Formula & Space group & Functional & Directionally averaged hole effective mass (harmonic mean) [m_0] & VRH shear modulus G [GPa] & Young's modulus E in the Hill approximation [GPa] & C11 [GPa] & C12 [GPa] \\
\hline
CaAl2C2 & P-3m1 & DFT-r2SCAN & 0.476 & 117.5 & 272.1 & 315.8 & 58.12 \\